Simulation summary

pristine monoclinic HfO2(001), surface Hf atom (bonded to 5 O, and to Cl of the adsorbate; 0.7 Å below the adsorbate-free surface's top heavy atom) beside reacted TaCl5 (split into Cl4Ta (on Hf and O) and Cl (on Hf)), coverage 0.95 per nm²
functional: PBEsol ΔSCF on r2SCAN+rVV10 geometries
remark: its lab check passed, but had no case like this; the surface is metastable, as it has a lower form; other products may be lower; less sure for a transition metal in a compound
Hf 4f7/2 chemical shift referenced to the substrate's own Hf 4f7/2 line: 0.19 eV

gas-phase dissociation BCpMe2⁺ → BCpMe + CH3⁺
functional: ωB97M-V//ωB97X-D3(BJ)
remark: not checked against measurements
ΔE of dissociation at 0 K: 5.83 eV

AlN [F-43m], C on Al's site at the intrinsic stacking fault on (111), charge +1
functional: r2SCAN (VASP)
remark: not checked against measurements; uncertain by about 0.02 eV from the potential step across the fault
dopant segregation energy at the site closest to the fault plane, taken from the side of the polar fault with the lower dopant energy, negative values meaning segregation is favored: 0.153 eV
minimum segregation energy over sites near the planar fault, for the side of the polar fault on which the defect has the lower energy, negative if bound to the fault: 0.010 eV

HfO2 (amorphous) contacted on both sides by TiN(001), Ti atom (bonded to 6 N at 2.08 to 2.22 Å; bonded to the added N; in the electrode's outer plane) at interstitial N (2.2 Å into the amorphous HfO2 from the electrode's outer plane) in a stack
functional: r2SCAN ΔSCF
remark: atoms' shifts narrowly missed their lab check; one small model of the interface; the stack has a lower, rebuilt form; includes a wider rearrangement of the stack
Ti 2p3/2 BE (vs. EF, calibrated to one measured line): 455.50 eV
Ti 2p core-electron binding energy (CEBE) minus its mean inside the electrode without the defect: 0.32 eV